compound & symmetry & theory & formation enthalpy [eV/atom] \\
\hline
PbTa₂ & No. 63 & DFT-PBEsol & 0.33 \\